Simulation summary

Calculations on Ba on Hf's site next to C on O's site in monoclinic HfO2 (P21/c) (charge +2, on the O site with 3 Hf at 2.04 to 2.14 Å, atom: Ba with 8 O at 2.36 to 3.18 Å, part of the defect) with HSE06 ΔSCF on r2SCAN geometries (remark: such values missed their lab check, which had only other elements) yield a Ba 3d core-level shift with respect to Ba_Hf in the -2 charge state of 2.12 eV.